* In-Ga-Zn oxide (amorphous, 2:1:1 metal atomic ratio), O atom (bonded to 1 In, 1 Ga and 1 Zn; 2.92 Å from the defect) at an O vacancy holding one H (charge +1; as H on metal; the missing O was bonded to 4 In; nearest metals In at 2.0 Å, In at 2.3 Å, In at 2.5 Å, In at 2.7 Å and In at 3.6 Å): HSE06 on r2SCAN geometries (remark: such values missed their lab check; a learned potential made the glass) quadrupole coupling C_Q of ¹⁷O 2.50 MHz
* In-Ga-Zn oxide (amorphous, 10:1:1 metal atomic ratio), O atom (bonded to 4 In; 2.27 Å from the defect) at interstitial H (charge -1; as a hydroxyl; nearest metals In at 2.4 Å, In at 2.5 Å, In at 2.5 Å, In at 2.6 Å and In at 3.1 Å): r²SCAN (remark: such values missed their lab check; a learned potential made the glass; it may ionize in a larger cell; metals trap two of the electrons, and in HSE06 such forms are almost never as stable as charge +1; includes a lasting rearrangement of the glass) quadrupole coupling C_Q of ¹⁷O 2.14 MHz, field-gradient asymmetry η 0.18
* indium zinc oxide (amorphous, 2 In per 1 Zn), O atom (bonded to 4 In; 3.94 Å from the defect) at interstitial H (charge +1; as a hydroxyl; nearest metals Zn at 2.4 Å, Zn at 2.5 Å, In at 2.6 Å, In at 2.7 Å and In at 2.9 Å): HSE06 on r2SCAN geometries (remark: such values missed their lab check; a learned potential made the glass) quadrupole coupling C_Q of ¹⁷O 1.61 MHz
* amorphous InGaZnO4, O atom (bonded to 1 In, 2 Ga and 1 Zn; 2.91 Å from the defect) at interstitial H (charge -1; as H on metal; nearest metals In at 1.8 Å, Zn at 2.0 Å, In at 2.2 Å, In at 2.7 Å and Zn at 2.8 Å): r²SCAN (remark: such values missed their lab check; a learned potential made the glass; usually not the lowest form at this charge) quadrupole coupling C_Q of ¹⁷O 3.83 MHz, field-gradient asymmetry η 0.48
* In-Ga-Zn oxide (amorphous, 3:1:2 metal atomic ratio), O atom (bonded to 2 In and 1 Zn at 1.97 to 2.11 Å), quenched sample no. 7, free of defects: LAK on r2SCAN geometries (remark: such values missed their lab check; a learned potential made the glass) quadrupole coupling C_Q of ¹⁷O 4.08 MHz
* In-Ga-Zn oxide (amorphous, 4:2:3 metal atomic ratio), O atom (bonded to 2 In and 1 Ga; 2.82 Å from the defect) at an O vacancy holding one H (charge +1; as H on metal; the missing O was bonded to 3 In; nearest metals In at 2.0 Å, In at 2.5 Å, Zn at 2.8 Å, In at 2.9 Å and In at 3.3 Å): r²SCAN (remark: such values missed their lab check; a learned potential made the glass) quadrupole coupling C_Q of ¹⁷O 4.79 MHz, field-gradient asymmetry η 0.47
* amorphous In-Ga oxide (In:Ga = 3:1), O atom (bonded to 4 In; 3.61 Å from the defect) at interstitial H (charge -1; as H on metal; nearest metals In at 1.8 Å, In at 2.0 Å, Ga at 3.3 Å, Ga at 3.4 Å and Ga at 3.5 Å): r²SCAN (remark: such values missed their lab check; a learned potential made the glass; usually not the lowest form at this charge; includes a lasting rearrangement of the glass) quadrupole coupling C_Q of ¹⁷O 1.84 MHz, field-gradient asymmetry η 0.15
* indium gallium oxide (amorphous, 1 In per 1 Ga), O atom (bonded to 3 In and 1 Ga; 3.04 Å from the defect) at interstitial H (charge -1; as H on metal; nearest metals In at 1.9 Å, In at 2.3 Å, In at 2.7 Å, In at 3.2 Å and Ga at 3.4 Å): HSE06 on r2SCAN geometries (remark: such values missed their lab check; a learned potential made the glass; usually not the lowest form at this charge) quadrupole coupling C_Q of ¹⁷O 1.63 MHz